{"formula": "InPO4", "sg": "P6222", "xc": "DFT-HSE06", "E_f [eV/atom]": -2.1}
{"formula": "In6C3N2", "sg": "R-3m", "xc": "DFT-r2SCAN", "E_f [eV/atom]": 0.5}
{"formula": "CoN", "sg": "P63mc", "xc": "rSCAN", "remark": "doubtful: it includes the strain energy of another functional's geometry", "E_f [eV/atom]": 0.2}
{"formula": "PtTl2F6", "sg": "P-3m1", "xc": "DFT-r2SCAN", "E_f [eV/atom]": -1.9}
{"formula": "C3H3BrN2O3", "sg": "P21/m", "xc": "DFT (LDA)", "remark": "doubtful: it includes the strain energy of another functional's geometry", "E_f [eV/atom]": -0.3}
{"formula": "SrCuSi2", "sg": "Cmcm", "xc": "DFT-PBEsol", "E_f [eV/atom]": -0.4}
{"formula": "Mg3Cu3P4", "sg": "P-43m", "xc": "DFT-PBEsol", "E_f [eV/atom]": -0.2}
{"formula": "BaNiF6", "sg": "R-3m", "xc": "WC", "remark": "doubtful: it includes the strain energy of another functional's geometry", "E_f [eV/atom]": -2.4}